Simulation summary

GaSbSe3, sheet
functional: PET-OMat-S+D3(BJ) (machine-learned potential)
remark: without LO-TO splitting
highest optical phonon frequency at Γ: 230 cm⁻¹

Ba1 P2 Ru2 in I4/mmm, constrained to the BaFe<sub>2</sub>P<sub>2</sub> lattice
functional: r²SCAN
calculated bandgap energy: 0.00 eV

ordered In<sub>0.5</sub>Ga<sub>0.5</sub>S in P-6m2, +1.5% strain applied along the [0001] axis
functional: PBE+D3(BJ)
cell volume per atom: 24.1 Å³ per atom

I6 K1 Na2 Sb1 in P4/m
functional: GGA-PBE
remark: without LO-TO splitting
highest optical phonon frequency at Γ: 235 cm⁻¹

Al4 As3 B4 N4 P1 in P-6m2, under biaxial strain of +1.5% in the (0001) plane
functional: DFT-LDA
calculated bandgap energy: 0.00 eV

Mo1 Te2, two-dimensional crystal
functional: HSE
calculated bandgap energy: 1.68 eV

ordered Sc<sub>0.8</sub>In<sub>0.2</sub>N in R-3m, under biaxial strain of +0.75% in the (10-10) plane
functional: PET-MAD-S 1.6 (machine-learned potential)
energy difference ΔE with respect to the unstrained lattice: 1.848 meV/atom
mean in-plane stress (negative in compression): 3.318 GPa

ordered SnS<sub>0.5</sub>Se<sub>0.5</sub> in Pmn2<sub>1</sub>, -1% strain applied along the [001] axis
functional: rev-vdW-DF2
directionally averaged hole effective mass (harmonic mean): 0.234 m₀
energy difference ΔE with respect to the unstrained lattice: 0.220 meV/atom
applied uniaxial stress (σ > 0 for tension): -0.250 GPa

ordered Cd<sub>0.5</sub>Hg<sub>0.5</sub>S in P3m1, under biaxial strain of +2.4% in the (10-10) plane
functional: DFT-LDA
cell volume per atom: 24.7 Å³ per atom

O6 Pb2 Sn1 Ti1 in P4mm, at 12 GPa
functional: PET-OMat-S (machine-learned potential)
cell volume per atom: 12.5 Å³ per atom

Br1 Mo1 P1 in P-6m2
functional: DFT-LDA
near-Fermi-level density of states (DOS, window half-width ≈ 0.2 eV): 0.844 states/eV per atom

Al1 In1 O3 in P6<sub>3</sub>/mmc
functional: PBE+D3(BJ)
directionally averaged hole effective mass (harmonic mean): 1.462 m₀